DFT results

formula  symmetry  case  functional  theoretical E<sub>g</sub> [eV]
NbZr<sub>2</sub>CN<sub>2</sub>  I4mm  with the lattice vectors of HfZr<sub>2</sub>CN<sub>2</sub>  HSE06 hybrid DFT  0.0
TiAu3  Pm-3m  -  HSE06 hybrid DFT  0.0
HgZnSTe  I2<sub>1</sub>2<sub>1</sub>2<sub>1</sub>  uniaxial strain ∥ [001]: +1.5%, transverse dimensions constant  HSE06 hybrid DFT  1.1
GaAlB<sub>2</sub>N<sub>4</sub>  Amm2  -  mBJ  4.4
Sr<sub>6</sub>Se<sub>3</sub>TeS<sub>2</sub>  C2/m  -  r2SCAN0  3.9
ScAlN<sub>2</sub>  P-4m2  (001) biaxial strain, ε = +1%  HSE06 hybrid DFT  3.3
scandium monotelluride (ScTe)  P6<sub>3</sub>/mmc  (0001) biaxial strain, ε = -0.8%  TM  0.0
SrPbCu<sub>2</sub>Sb<sub>2</sub>  P-3m1  -  MN12-SX  0.0